DFT results

formula; symmetry; case; theory; remark; surface formation energy [J/m²]
SnGaCa; P6₃/mmc; (0001) surface plane; DFT-r2SCAN; -; 0.76
InAlO3; Pnma; (021) surface; DFT-r2SCAN; -; 1.64
UBa₂O₅; C2/c; (1 1 2̄) surface plane; DFT-r2SCAN; -; 0.64
KNdGeS4; P21; (10-4) surface; r²SCAN+rVV10; -; 0.38
C₈N₂F₄; C2; (1 1 1̄) surface plane; r²SCAN+rVV10; -; 0.13
CaAl12O19; P63/mmc; (10-10) surface; r²SCAN+rVV10; -; 2.33
Al₁₄Sr₁₂O₃₃; I4̄; (3 1 0) surface plane; r²SCAN+rVV10; perhaps lowered by a distortion; 1.22
GdBaCl₅; C2/c; (0 4 1) surface plane; DFT-r2SCAN; -; 0.28
ErNi3Al9; R32; (02-21) surface, no spin; DFT-r2SCAN; -; 1.69
cubic ZrBaO₃; Pm3̄m; (1 0 0) surface plane; r²SCAN+rVV10; -; 1.37
TlTi₃N; Cmcm; (0 1 0) surface plane; DFT-r2SCAN; -; 1.67
Al₄Au₄Ba; I4/m; (1 0 0) surface plane; DFT-r2SCAN; perhaps lowered by a distortion; 0.93
Cu2HgGeSe3S; Cm; (001) surface; DFT-r2SCAN; -; 0.32
CaSr₃O₄; Cmmm; (2 0 1) surface plane; DFT-r2SCAN; -; 0.63
W₅Ta₆Ti; Amm2; (0 1 5) surface plane; DFT-r2SCAN; -; 3.00
CaGdPd2As2; Pmn21; (021) surface; DFT-r2SCAN; -; 1.09
Bi₂AsSe; R3̄m; (101̄1) surface plane; r²SCAN+rVV10; -; 0.26
Ir₃Ni₂Tb; P6/mmm; (101̄1) surface plane, nonmagnetic calculation; DFT-r2SCAN; -; 2.34
GaInO₂; Ima2; (0 3 1) surface plane; DFT-r2SCAN; perhaps lowered by a distortion; 0.53
IrMoHf₂; Fm3̄m; (3 1 1) surface plane; DFT-r2SCAN; -; 2.42
GaNb₃C₂; P6₃/mmc; (202̄1) surface plane; DFT-r2SCAN; -; 2.18
Pd₁₂Mn₃Ta; P4/mmm; (1 1 3) surface plane; DFT-r2SCAN; -; 1.74
Rh₅Y; P6/mmm; (0001) surface plane; DFT-r2SCAN; -; 2.11
antiperovskite CuCo₃N; -; (2 1 0) surface plane; DFT-r2SCAN; -; 1.98
Ti₂MnZnO₆; R3; (101̄4) surface plane; r²SCAN+U; -; 0.97
α-V₂Zn₂O₇; -; (1 1 1) surface plane; DFT-r2SCAN; -; 0.70
Bi₄AlIn₃; P4̄3m; (1 1 0) surface plane; DFT-r2SCAN; -; 0.35
half-Heusler SnNiTh; -; (1 1 0) surface plane, nonmagnetic calculation; DFT-r2SCAN; -; 1.47
Sm₂Ge₂O₇; C2/m; (1 1 0) surface plane; DFT-r2SCAN; -; 0.97
Ga₂Ni₃Zr; P6₃/mmc; (101̄3) surface plane; DFT-r2SCAN; -; 1.88
Al₂C; P6₃/mmc; (101̄0) surface plane; DFT-r2SCAN; -; 1.27
GaMoO3; C2/c; (100) surface; r²SCAN+U; -; 1.32